- V2Se9 (space group C2/c, monoclinic): r2SCAN+rVV10 shortest Se–Se bond length 2.29 Å, first-neighbor distance r(V–Se) 2.53 Å
- LaIrPt (space group P-6m2, hexagonal): r²SCAN first-neighbor distance r(Ir–Pt) 2.52 Å, first-neighbor distance r(La–Ir) 3.25 Å
- Ba2Ca2Bi3 (space group C2/m, monoclinic): r2SCAN+rVV10 shortest Bi–Bi bond length 3.04 Å, first-neighbor distance r(Ca–Bi) 3.10 Å, first-neighbor distance r(Ba–Bi) 3.52 Å
- 5H-CaAlSi: r²SCAN first-neighbor distance r(Al–Si) 2.42 Å, first-neighbor distance r(Ca–Al) 3.10 Å, first-neighbor distance r(Ca–Si) 3.15 Å
- Hf4Ir3Pd (space group Pm): r²SCAN first-neighbor distance r(Hf–Ir) 2.61 Å, first-neighbor distance r(Hf–Pd) 2.70 Å
- Tl2PbNpI8 (space group P2/m): r2SCAN+U first-neighbor distance r(Np–I) 2.96 Å, first-neighbor distance r(Pb–I) 3.20 Å, first-neighbor distance r(Tl–I) 3.32 Å
- LaMgPd (space group Pmma): r²SCAN first-neighbor distance r(Mg–Pd) 2.72 Å, shortest Pd–Pd bond length 2.87 Å, first-neighbor distance r(La–Pd) 2.98 Å
- C14H13IN2O5 (space group Cc, monoclinic): r2SCAN+rVV10 first-neighbor distance r(C–H) 1.08 Å, first-neighbor distance r(C–O) 1.22 Å, first-neighbor distance r(C–N) 1.33 Å, shortest N–N bond length 1.34 Å, shortest C–C bond length 1.39 Å, first-neighbor distance r(C–I) 2.06 Å
- ZrInAl (space group I41/amd, tetragonal): r²SCAN first-neighbor distance r(Zr–Al) 2.88 Å, shortest In–In bond length 3.04 Å
- HfZrNi2Cu2In2 (space group P-4m2): r²SCAN first-neighbor distance r(Cu–In) 2.71 Å, first-neighbor distance r(Hf–Cu) 2.71 Å, first-neighbor distance r(Hf–Ni) 2.71 Å, first-neighbor distance r(Ni–In) 2.71 Å, first-neighbor distance r(Zr–Ni) 2.74 Å
- Na4CaFe4(PO4)6 (space group C2, monoclinic): r2SCAN+U first-neighbor distance r(P–O) 1.50 Å, first-neighbor distance r(Fe–O) 1.95 Å, first-neighbor distance r(Na–O) 2.24 Å, first-neighbor distance r(Ca–O) 2.31 Å
- Ac(OH)S (space group P3m1, trigonal): r²SCAN first-neighbor distance r(O–H) 0.97 Å, first-neighbor distance r(Ac–O) 2.52 Å, first-neighbor distance r(H–S) 2.71 Å
- SrIn6Ga2 (space group P4/mmm, tetragonal): r²SCAN shortest Ga–Ga bond length 2.49 Å, first-neighbor distance r(In–Ga) 2.88 Å, shortest In–In bond length 3.24 Å, first-neighbor distance r(Sr–Ga) 3.47 Å
- ZrPd4Sn (space group Cmmm, orthorhombic): r²SCAN first-neighbor distance r(Pd–Sn) 2.79 Å, first-neighbor distance r(Zr–Pd) 2.79 Å
- Ba2ZnSi2S7 (space group C2/c, monoclinic): r2SCAN+rVV10 first-neighbor distance r(Si–S) 2.07 Å, first-neighbor distance r(Zn–S) 2.30 Å, first-neighbor distance r(Ba–S) 3.19 Å
- Sc2PtSn (space group P4/mmm, tetragonal): r²SCAN first-neighbor distance r(Sc–Pt) 2.84 Å, first-neighbor distance r(Sc–Sn) 3.15 Å